{"formula": "BaMg6Zn4", "sg": "P-6m2", "case": "Cu substituting for Zn (8-fold site), 1 in 12", "xc": "PET-MAD-S 1.6 (machine-learned potential)", "substitutional energy [eV]": 0.29}
{"formula": "ZnSnBaSb2", "sg": "Cc, No. 9", "case": "S_{Sb} defect (8-fold site), substitution level 1/12", "xc": "optPBE-vdW", "remark": "doubtful: it includes the strain energy of another functional's geometry", "substitutional energy [eV]": -0.86}
{"formula": "NbWMn4", "sg": "F-43m", "case": "Ti substituting for W, 1 in 4", "xc": "DFT (PBEsol)", "substitutional energy [eV]": -0.51}
{"formula": "Pb3Sn2S4Se", "sg": "C2", "case": "Cu substituting for Pb (site 3 of 3), 1 in 15", "xc": "N12", "remark": "doubtful: it includes the strain energy of another functional's geometry", "substitutional energy [eV]": 0.94}
{"formula": "orthorhombic CoSe2", "case": "Mg_{Co} defect, substitution level 1/8", "xc": "PET-OMat-S (machine-learned potential)", "substitutional energy [eV]": -0.59}
{"formula": "Sn2Zn2Rb3Cs", "sg": "Pm, No. 6", "case": "Li_{Zn} defect, substitution level 1/8", "xc": "DFT (PBEsol)", "substitutional energy [eV]": 0.19}
{"formula": "AlInSe2", "sg": "I4/mcm, No. 140", "case": "Cl_{Se} defect, substitution level 1/16", "xc": "DFT (PBEsol)", "substitutional energy [eV]": -0.36}
{"formula": "GaPdCaSr", "sg": "C2, No. 5", "case": "In_{Ga} defect, substitution level 1/7", "xc": "r2SCAN meta-GGA", "substitutional energy [eV]": 0.14}
{"formula": "AlPt6Mg5", "sg": "Immm, No. 71", "case": "Au_{Pt} defect (13-fold site), substitution level 1/12", "xc": "PET-OMat-S (machine-learned potential)", "substitutional energy [eV]": 0.86}
{"formula": "CrZnSF5", "sg": "P1", "case": "Al substituting for Zn (4-fold site), 1 in 4", "xc": "r2SCAN+rVV10", "substitutional energy [eV]": -3.84}
{"formula": "chalcopyrite CuGaS2", "sg": "I-42d", "case": "Te substituting for Cu, 1 in 8", "xc": "HSE06 hybrid DFT", "substitutional energy [eV]": 3.65}
{"formula": "Al2HgSeTe3", "sg": "P1, No. 1", "case": "S_{Se} defect, substitution level 1/5", "xc": "PET-OMat-S+D3(BJ) (machine-learned potential)", "substitutional energy [eV]": -0.37}